DFT results

PBEsol + Landauer transport run on carbon at a Σ13 (510)[001] symmetrical tilt grain boundary in body-centered cubic molybdenum, interstitial site, solute coverage 3.95 atoms/nm² (remark: the same calculation in r2SCAN missed its lab check on pure metals' clean boundaries; may not be converged) finished: solute-induced increase in specific grain boundary resistance = 0.252 fΩ m², specific resistance = 0.812 fΩ m², electron reflection coefficient R (mean) = 50.8 %, Landauer conductance per unit cross-sectional area = 0.6258 ×10¹⁵ S/m²